Within LDA, Sn6Ge2SSe5Te2 (space group Pm) (remark: doubtful: it includes the strain energy of another functional's geometry) is found to have an energy of mixing from Ge8SSe5Te2 and Sn8SSe5Te2 in the Pm structure of 15.54 meV/atom. Sn4Ge4SSe5Te2 (space group Pm) was studied in LDA (remark: doubtful: it includes the strain energy of another functional's geometry), where its energy of mixing from Ge8SSe5Te2 and Sn8SSe5Te2 in the Pm structure equals 17.91 meV/atom. monoclinic SnGe7SSe5Te2 (space group Pm, No. 6) was studied in LDA (remark: doubtful: it includes the strain energy of another functional's geometry), where its energy of mixing from Ge8SSe5Te2 and Sn8SSe5Te2 in the Pm structure equals 1.595 meV/atom.